According to r2SCAN+rVV10 with HSE06 band edges, Al incorporated on the B sublattice in h-boron nitride (remark: further charges may be stable) has a unpaired electrons (charge -1) of 1.

At the r²SCAN level, HgIn [#166] shows a field gradient Vzz (Hg) of -19.1 ×10²¹ V/m², a field gradient's asymmetry (Hg) of 0.00, a quadrupole coupling size (Hg) of 179 MHz and a highest NQR line (Hg) of 89.5 MHz.